{"compound": "rhombohedral NiPtSr2O6", "space_group": "#148", "system": "Na_Sr defect, on 1 of 6 sublattice sites", "method": "HSE", "average DOS within approximately ±0.4 eV of the Fermi level [states/eV per atom]": 0.399}
{"compound": "B2 RuTi", "method": "r²SCAN-L", "average DOS within approximately ±0.4 eV of the Fermi level [states/eV per atom]": 0.286}